With r2SCAN, we obtain for Hg1 Mg2 S1 Se2 (#156) a lowest optical phonon frequency at Γ (imaginary shown as negative) of 28.99 cm-1.
With r2SCAN, we obtain for wurtzite magnesium telluride (at a pressure of 4 GPa) a volume strain εV of -8.438 %.
With PET-OMat-S (machine-learned potential), we obtain for Al4 In3 Sb7 (#160) (remark: without LO-TO splitting) a highest Γ-point phonon frequency of 307 cm-1.
Calculations on Ga1 Li1 Pt1 Zr1 (#216) (+4.5% biaxial strain parallel to (001)) with SCAN+rVV10 yield a strain energy per atom of 37.63 meV atom⁻¹ and an average of the two in-plane principal stresses (tension taken as positive) of 8.555 GPa.
Calculations on AgCuAl4 (R-3m) (on the lattice of RuCuAl4) with r2SCAN yield a c-axis resistivity–mean free path product of 10.86 10⁻¹⁶ Ω m².
With r2SCAN, we obtain for Au2 B1 O4 Sc1 (#82) a density ρ of 8.694 g/cm^3, an average distance from each atom to its closest neighbor of 1.768 Å, an a-axis lattice constant of 4.804 Å, a unit cell dimension c of 8.501 Å and an Au-site bond length averaged over the 4 nearest neighbours of 2.393 Å.
Calculations on Au1 Br2 Cl1 Rb4 (#10) with PBEsol yield a ΔHf of -1.43 eV atom⁻¹.
Calculations on Hf2ZrCN2 (P3m1) with HSE12s yield a theoretical energy band gap of 0.00 eV.
With PET-OMAD-S (machine-learned potential), we obtain for Pd7 Ti1 (#139) (+1.2% biaxial strain parallel to (100)) a strain energy per atom of 2.420 meV atom⁻¹ and an average of the two in-plane principal stresses (tension taken as positive) of 2.187 GPa.
Calculations on Au1 Fe2 Zn1 (#123) with PET-OMat-S (machine-learned potential) yield a bulk modulus B0 of 133 GPa.
With PET-OMat-S (machine-learned potential), we obtain for Lu1 Mo5 (#123) (remark: without LO-TO splitting) a highest Γ-point phonon frequency of 245 cm-1.
With PET-OMat-S (machine-learned potential), we obtain for Ga1 In2 N6 Sc3 (#156) an average volume per atom of 14.6 A^3/atom.